{"compound": "methylated amorphous SiO2 as a model for SiOCH, with 2.8 Si–CH3 nm⁻² and 1.4 OH nm⁻²", "system": "tetrakis(ethylmethylamido)hafnium adsorbed, 1.45 nm² supercell, gas pressure 10 Pa", "method": "transition-state theory on rev-vdW-DF2//r2SCAN+rVV10", "remark": "not checked against measurements; one patch of a glass that a learned potential made; the slab may have a lower form", "log10 of the fractional coverage of physisorbed or chemisorbed intact molecules in equilibrium with the gas at 250 °C, not counting reactions": -7.6}
{"compound": "bare Ru(0001) slab", "system": "RuO4 adsorbed on a full inhibitor layer of N,N-dimethylaniline (bound by PhNMe2 → C8H10N* + ½ H2; 1.9 per nm²), less one molecule per cell,, 1.57 nm² supercell, gas pressure 10 Pa", "method": "transition-state theory on r2SCAN+rVV10", "remark": "not checked against measurements; with estimated vibrations", "log10 of the fractional coverage of physisorbed or chemisorbed intact molecules in equilibrium with the gas at 250 °C, not counting reactions": 0.0}
{"compound": "bare Mo(110) slab", "system": "MoCl5 adsorbed on a full inhibitor layer of pyrrole (bound by pyrrole → C4H4N* + ½ H2; 4.6 per nm²), less one molecule per cell,, 1.54 nm² supercell, gas pressure 10 Pa", "method": "transition-state theory on rev-vdW-DF2//r2SCAN+rVV10", "remark": "not checked against measurements; the inhibitors move aside, over an unknown barrier; with estimated vibrations", "log10 of the fractional coverage of physisorbed or chemisorbed intact molecules in equilibrium with the gas at 400 °C, not counting reactions": 0.0}
{"compound": "bare Cu(111) slab", "system": "(ethylcyclopentadienyl)(pyrrolyl)ruthenium adsorbed, 0.88 nm² supercell, gas pressure 10 Pa", "method": "transition-state theory on rev-vdW-DF2//r2SCAN+rVV10", "remark": "this method missed its lab check on desorption; a lower, reacted state exists; crowded by its periodic images", "log10 of the fractional coverage of physisorbed or chemisorbed intact molecules in equilibrium with the gas at 250 °C, not counting reactions": -2.2}
{"compound": "bare W(110)", "system": "(diisopropylamino)silane adsorbed, 1.13 nm² cell, gas at 10 Pa", "method": "transition-state theory on optB88-vdW//r2SCAN+rVV10", "remark": "not checked against measurements", "log10 of the fractional coverage of physisorbed or chemisorbed intact molecules in equilibrium with the gas at 250 °C, not counting reactions": 0.0}
{"compound": "amorphous Al2O3 with 7.2 OH/nm²", "system": "MoO2Cl2 adsorbed on a full inhibitor layer of CF3COOH (bound by CF3COOH + OH* → C2O2F3* + H2O; 3.6 per nm²), less one molecule per cell,, 1.11 nm² supercell, gas pressure 10 Pa", "method": "transition-state theory on optB88-vdW//r2SCAN+rVV10", "remark": "not checked against measurements; one patch of a glass that a learned potential made; the slab has a lower form; with estimated vibrations", "log10 of the fractional coverage of physisorbed or chemisorbed intact molecules in equilibrium with the gas at 400 °C, not counting reactions": -5.8}
{"compound": "amorphous Si3N4 with 4.3 NH2 and 4.3 NH per nm²", "system": "tricarbonyl(trimethylenemethane)ruthenium adsorbed on a full inhibitor layer of benzoic acid (bound by PhCOOH + NH2* → C7H5O2* + NH3; 4.3 per nm²), 1.16 nm² cell, gas at 10 Pa", "method": "transition-state theory on ωB97M-V//r2SCAN+rVV10", "remark": "not checked against measurements; one patch of a glass that a learned potential made; the slab has a lower form; with estimated vibrations", "log10 of the fractional coverage of physisorbed or chemisorbed intact molecules in equilibrium with the gas at 250 °C, not counting reactions": -9.0}
{"compound": "Si(100)-(2×1), with one H on each dimer atom", "system": "GeCl4 adsorbed, 1.18 nm² cell, gas at 10 Pa", "method": "transition-state theory on rev-vdW-DF2//r2SCAN+rVV10", "remark": "not checked against measurements", "log10 of the fractional coverage of physisorbed or chemisorbed intact molecules in equilibrium with the gas at 250 °C, not counting reactions": -9.6}
{"compound": "amorphous HfO2 with 6.7 OH/nm²", "system": "(cyclopentadienyl)tris(dimethylamido)hafnium adsorbed on a full inhibitor layer of iodoethane (bound by EtI → C2H5* + I*; 1.7 per nm²), less one molecule per cell,, 1.19 nm² supercell, gas pressure 10 Pa", "method": "transition-state theory on optB88-vdW//r2SCAN+rVV10", "remark": "not checked against measurements; one patch of a glass that a learned potential made; with estimated vibrations", "log10 of the fractional coverage of physisorbed or chemisorbed intact molecules in equilibrium with the gas at 250 °C, not counting reactions": -1.2}
{"compound": "bare TiN(100)", "system": "MoO2Cl2 adsorbed on a full inhibitor layer of hexanethiol (bound by HexSH → C6H13S* + ½ H2; 5.6 per nm²), 1.78 nm² cell, gas at 10 Pa", "method": "transition-state theory on optB88-vdW//r2SCAN+rVV10", "remark": "not checked against measurements; its electronic state is in doubt; with estimated vibrations", "log10 of the fractional coverage of physisorbed or chemisorbed intact molecules in equilibrium with the gas at 400 °C, not counting reactions": -10.1}
{"compound": "amorphous Ta2O5 with 4.7 OH per nm²", "system": "HfCl4 adsorbed on a full inhibitor layer of bis(dimethylamino)dimethylsilane (bound by SiMe2(NMe2)2 + H* → SiC4H12N* + C2H7N; 3.1 per nm²), 1.27 nm² cell, gas at 10 Pa", "method": "transition-state theory on optB88-vdW//r2SCAN+rVV10", "remark": "not checked against measurements; one patch of a glass that a learned potential made; the slab has a lower form; with estimated vibrations", "log10 of the fractional coverage of physisorbed or chemisorbed intact molecules in equilibrium with the gas at 250 °C, not counting reactions": -7.8}